Simulation summary

Compound, Symmetry, System, Method, Remark, Result
"bare cubic TaN(100), distorted", -, "O atom (bonded to C, and to Ta of the surface; O-C 1.28 Å, O-surface Ta 2.11 Å; one of 2 alike) of intact adsorbed W(CO)6, coverage 0.65 per nm²", r2SCAN ΔSCF on r2SCAN+rVV10 geometries, "its lab check passed, but had no case like this; the thin slab distorts; the surface is metastable, as it has a lower form; a lower magnetic state wasn't used; the slab is probably too thin, so it may be 0.4 eV off", "O 1s binding energy (referenced to the Fermi level, calibrated to one measured line) 531.71 eV"
α-cristobalite SiO2(101) with 4.9 Q³ silanols/nm², -, "surface O atom (bonded to H and Si, and to Y of the adsorbate; donating an H bond to O; 0.1 Å below the adsorbate-free surface's top heavy atom) beside the adsorbed product of the step O-H* + Y(MeCp)3 → O-Y(MeCp)2* + MeCpH, coverage 0.61 per nm²", HSE06 ΔSCF on r2SCAN+rVV10 geometries, "its lab check passed, but had no case like this; the product may have lower forms", binding energy E_b of the oxygen 1s level with respect to the vacuum level of the surface without adsorbates (calibrated to one measured line) 539.07 eV; E_B(O 1s) − E_B(substrate O 1s) 1.12 eV
(10-10) face of AlN whose topmost Al atoms each carry one OH and whose topmost N atoms each carry one H, -, "band of the bend of OH bonded to Al and Mo (mixed with the bend of NH bonded to three Al; one mode per cell) at the reacting site after the step O-H* + MoO2Cl2 → O-MoO2Cl* + HCl, 0.9 nm² cell", r2SCAN+rVV10, the product may have lower forms, harmonic vibrational frequency 922 cm^-1
gas-phase ion-pair formation e⁻ + As(OH)(OiPr)2 → As(OiPr)2⁺ + OH⁻ + e⁻, -, -, PBE0-D3(BJ)//ωB97X-D3(BJ), not checked against measurements, "E_th (thermochemical, 0 K) 8.79 eV"
polar orthorhombic HfO2, "Pca21, orthorhombic", "Al_Hf–H_i complex, charge -1, spin 1/2, about C1 symmetry, nucleus: O with 4 Hf at 2.10 to 2.27 Å, 2.27 Å from the atom with the most spin", r2SCAN on HSE06 geometries, this charge is never the stable one; the electron may be partly the host's own, integrated spin magnetization in the atom's Voronoi volume 0.090 electrons
gas-phase BCl2⁺ production via e⁻ + BCl2(NC4H8) → BCl2⁺ + NC4H8 + 2e⁻, -, ligand: pyrrolidino, r2SCAN-D4//ωB97X-D3(BJ), not checked against measurements, "E_th (thermochemical, 0 K) 12.47 eV"
protonolysis reaction PtF6(g) + HCOOH(g) → Pt(HCOO)F5(g) + HF(g), -, -, PBE0-D3(BJ)//ωB97X-D3(BJ), the same calculation in ωB97M-V missed its lab check on activation energies; strong spin-orbit coupling is left out, activation enthalpy ΔH‡ at 298 K for the triplet pathway from isolated reactants 14.8 kJ mol⁻¹
clean Si0.5Ge0.5(001) (2 × 1), -, "band of the twist of SiH2 bonded to two Si (mixed with the wag of SiH2 bonded to two Si; rock of SiH3 bonded to Si; one mode per cell) at the reacting site after the step Si2H6(g) → Si2H5* + H* (at the two atoms of one dimer (bare Si and bare Si)), 2.5 nm² cell", r2SCAN+rVV10, the product may have lower forms, assigned motion's contribution to the vibrational band 43 %
amorphous In-Ga-Zn oxide (In:Ga:Zn = 2:1:1), -, "Zn atom (bonded to 5 O; 2.85 Å from the defect) at interstitial H (charge -1; as H on metal; nearest metals In at 1.8 Å, In at 2.7 Å, Zn at 2.8 Å, Zn at 2.9 Å and Zn at 3.5 Å)", HSE06 on r2SCAN geometries, such values missed their lab check; a learned potential made the glass; usually not the lowest form at this charge, electric quadrupole interaction constant C_Q(⁶⁷Zn) -24.1 MHz
BN, F-43m, "Mg on B's site next to Si on B's site, charge 0", r²SCAN, such values missed their lab check, "initial-state chemical shift of the nitrogen 1s binding energy for one atom 1.1 Å from the centre of the defect, referenced to the perfect lattice -1.06 eV; initial-state N 1s core-level binding-energy shift relative to the perfect crystal, averaged over 2 atoms 2.1 Å from the defect center 0.42 eV; initial-state N 1s core-level binding-energy shift relative to the perfect crystal, averaged over 2 atoms 2.2 Å from the defect center -1.58 eV; initial-state chemical shift of the nitrogen 1s binding energy for one atom 2.9 Å from the centre of the defect, referenced to the perfect lattice 0.34 eV; initial-state chemical shift of the nitrogen 1s binding energy for one atom 3.0 Å from the centre of the defect, referenced to the perfect lattice -1.80 eV"
"hydroxylated α-Al2O3(0001), with 15.3 bridging OH per nm²", -, "O atom (in a molecule with no bond to the surface; bonded to C; accepting 2 H bonds from O) of intact adsorbed butanal, coverage 0.73 per nm²", r2SCAN ΔSCF on r2SCAN+rVV10 geometries, not checked against measurements, initial-state part of the O 1s shift (relative to O bonded to C in gaseous butanal) -0.03 eV
"ZrO2, orthorhombic Pbca, antipolar, V_O site fraction 3.12%, uncompensated", -, "clamped to the polar phase's (111) plane at 0% biaxial strain, in its own lowest orientation, Zr32O62 cell", r2SCAN+rVV10, -, average AIM (Bader) charge of Zr 2.61 e; average AIM (Bader) charge of O -1.35 e
fluorinated wurtzite ZnO(10-10) with 11.9 F per nm², -, "C atom (bonded to 3 H and C) of intact adsorbed EtSH, coverage 0.75 per nm²", PBEsol ΔSCF on r2SCAN+rVV10 geometries, "its lab check passed, but had no case like this; the surface is metastable, as it has a lower form; a bond of the surface opens", binding energy E_b of the carbon 1s level with respect to the vacuum level of the surface without adsorbates (calibrated to one measured line) 291.30 eV
InP, -, "O_P–Sn_In complex, charge 0, atom: O with 3 In at 2.17 Å, part of the defect", r2SCAN ΔSCF, such values missed their lab check; one k-point can split like atoms by about 0.3 eV, ΔE_B(O 1s) relative to O_P (q = +1) -1.10 eV; initial-state O 1s binding-energy shift with respect to the O_P defect with charge +1 -1.38 eV; O 1s XPS shift due to final-state effects (referenced to oxygen substituting for phosphorus in the +1 charge state) 0.28 eV
zircon-type HfSiO4, -, "F_O–Ti_Hf complex, charge -1, spin 1, about Cs symmetry, nucleus: Ti with 7 O at 2.11 to 2.36 Å, part of the defect and with the most spin", r2SCAN on HSE06 geometries, "not checked against measurements; the sign means little, as η is near 1", quadrupole coupling constant eQV_zz/h for titanium-47 40.0 MHz
amorphous In-Ga-Zn oxide (In:Ga:Zn = 1:4:1), -, "O atom (bonded to 1 In, 2 Ga and 1 Zn at 1.88 to 2.20 Å), defect-free, quenched sample 3", LAK on r2SCAN geometries, such values missed their lab check; a learned potential made the glass, ¹⁷O NMR quadrupolar coupling parameter C_Q 2.45 MHz
the reaction Ru(CH2CHCHCH2)(PhEt)* + O* → Ru(CH2CHCCH2)(PhEt)* + OH* on Ru(10-15) precovered with 5.9 O per nm², -, "1.69 nm² cell, PhEt: ethylbenzene", r2SCAN+rVV10//rev-vdW-DF2, "the same calculation in rev-vdW-DF2 missed its lab check on clean surfaces' barriers; the layer rearranges into a higher form than its reference, and a lower one may exist; the search may have missed a lower arrangement of the layer", reaction barrier referenced to the separately adsorbed reactants 1.73 eV
oxygen interstitial close to the amorphous ZrO2/amorphous Al2O3 interface, -, "5.5 Å into the amorphous Al2O3 from interface 1, bonded to 2 Al + 1 O at charge 0, bonded to 4 Al at charge -2", TASK, one site in one model; shallow levels aren't counted; includes a wider rearrangement of the stack, "energetically favored charge state with the Fermi level at the top of the valence band of amorphous ZrO2 0.00 e; equilibrium defect charge in the n-type limit, E_F = E_C of amorphous ZrO2 -2 e"
W diffusion along the Σ13 symmetric tilt grain boundary of bcc Mo with boundary plane (431) and tilt axis [-111], -, -, RPBE, the same calculation in r2SCAN missed its lab check, E_seg relative to the most stable bulk Mo site (negative = bound) 0.01 eV
(111) face of bare aluminum, -, "ordered monolayer of the thiol C11H24OS (R-SH → RS* + ½ H2, R = 11-hydroxyundecyl), 3.63 molecules per nm², 1 per cell", r2SCAN+rVV10 on rev-vdW-DF2 geometries, not checked against measurements, work function of the bare surface 4.17 eV
the aqueous cleavage of the Nb-O bond of NbO(OH)2-ONbO(OH)2 (a cluster model of Nb2O5) by HCl, -, "3 further explicit waters, etchant at 1 mol/L, its parts already together, a path on which the metal first binds the new group", r2SCAN-D4/SMD//B3LYP-D4, "this method missed its lab check; the metal has fewer neighbors than in many solids, so may react far more easily than its film; the metal may hold too few waters; ωB97M-V's barriers on metals are below measured ones; forms with a further bridge, which can be much lower, were left out", "ΔG‡(25 °C, largest rise from reactants or any earlier minimum) 34.4 kJ mol⁻¹; base-10 logarithm of the per-bond Eyring rate in s⁻¹ at 25 °C and a pre-associated etchant concentration of 1 mol L⁻¹ 6.8"
tetragonal SrTiO3, "I4/mcm, tetragonal", "Mn_Ti, charge 0, spin 3/2, about C1 symmetry, nucleus: Ti with 6 O at 1.87 to 2.04 Å, 3.87 Å from the atom with the most spin, mean of 3 alike", DD-PBE0 on HSE06 geometries, some of the distortion may be the host's own; its structure isn't quite that of the measured centre, integrated spin magnetization in the atom's Voronoi volume 0.001 electrons
OH2-for-Se substitution in a suspended 2H-WSe2 monolayer, -, -, rev-vdW-DF2, the same atoms are lower as another defect; not checked against measurements, "formation energy when neutral (from O2 gas, H2 gas and solid Se) 0.05 eV"
*SiH3N(CH3)2 decomposition to *N(CH3)2 + *SiH3 over the Ni/Si-terminated (010) facet of NiSi (lattice constants b < a < c), -, -, r2SCAN+rVV10//rev-vdW-DF2, the same calculation in rev-vdW-DF2 missed its lab check, "activation barrier relative to the adsorbed reactant 0.47 eV; E_a,app (from the gas-phase reactant) -1.58 eV"
the gas-phase protolysis Al(CH3CH(CH3)O)(CH3)2 + PH3 → Al(CH3)2(PH2) + CH3CH(CH3)OH, -, -, r2SCAN-D4//ωB97X-D3(BJ), -, enthalpy change of the reaction at 298 K 95.7 kJ mol⁻¹
clean (0001) surface of cobalt, -, "O atom (bonded to S, and to Co of the surface) of intact adsorbed MeSO3H, coverage 1.19 per nm²", PBEsol ΔSCF on r2SCAN+rVV10 geometries, "not checked against measurements; at best metastable, as a reacted form is lower", "core-level O 1s binding-energy shift (relative to O bonded to S in gaseous MeSO3H, 1.43 Å from its heavy neighbour, after adding the adsorbate-free surface's work function) -1.29 eV"
Ru2Al3, "I4/mmm, tetragonal", "suspended (101)-oriented film, 0.66 nm in thickness,, 11 atomic layers, both faces Al-terminated and cut 0.58 Å above the next Al layer, 300 K, current along [1-1-1]", PBEsol on rescaled r2SCAN geometries, not checked against measurements, Sharvin conductance per width G_Sh/W at a Fermi-level offset of -0.2 eV 3.80 G₀/nm; Sharvin conductance per width G_Sh/W at a Fermi-level offset of -0.1 eV 3.58 G₀/nm; Sharvin conductance per width G_Sh/W at a Fermi-level offset of +0.1 eV 3.07 G₀/nm; Sharvin conductance per width G_Sh/W at a Fermi-level offset of +0.2 eV 2.78 G₀/nm
a single Au adatom at an A step (with a square microfacet) of Re(0001), -, -, RPBE, the same calculation in r2SCAN+rVV10 missed its lab check on barriers, "hop barrier on the terrace at the top of the step 0.161 eV; activation energy for adatom hopping along the foot of the step 0.430 eV; step-down diffusion barrier via the hopping mechanism, relative to the upper-edge site 0.089 eV; Ehrlich–Schwoebel barrier for hopping (step-descent saddle energy minus terrace saddle energy) -0.195 eV"
interstitial Ir in amorphous ZrSiO4, -, Fermi level at mid-gap, HSE06 on r2SCAN geometries, not checked against measurements; a learned potential made the glass, preferred charge state 1 e
hexagonal La2O3, "P-3m1, trigonal", "Sn_La, charge 0, spin 1/2, about C3v symmetry, nucleus: La with 7 O at 2.38 to 2.76 Å, 5.33 Å from the atom with the most spin, mean of 3 alike", HSE06, this charge is never the stable one; the isotropic part lacks core polarization, smallest-magnitude principal value of the ¹³⁹La hyperfine tensor 7.32 MHz; intermediate-magnitude principal value of the ¹³⁹La hyperfine tensor 7.37 MHz; largest-magnitude principal value of the ¹³⁹La hyperfine tensor 7.85 MHz
gas-phase ligand exchange via proton transfer GaF3 + HN(CH3)2 → Ga(N(CH3)2)F2 + HF, -, -, PBE0-D3(BJ)//ωB97X-D3(BJ), -, enthalpy change of the reaction at 298 K 18.3 kJ mol⁻¹
Gd-substituted polar orthorhombic HfO2 with Gd on 12.5% of cation sites and 3.12% of the O sites vacant to compensate it, -, "clamped to the polar phase's (111) plane at +2% biaxial strain, in its own lowest orientation, one quasi-random Hf28Gd4O62 cell", LDA, not checked against measurements, ΔE vs. polar Pca21 film 0.0 meV per formula unit